Calculated properties

Zn5Hg3S8 (P3m1)
functional: DFT-HSE06
calculated direct band gap: 1.352 eV